DFT results

rev-vdW-DF2 gives N2H4(ad) → NH2NH(ad) + H(ad) on Cp/Ir(211) (Cp precoverage 1.6 × 10¹⁴ cm⁻²) (periodic surface cell of 1.82 square nanometres) (remark: not checked against measurements) a reaction energy E_rxn, non-interacting separate adsorbates of -0.70 eV.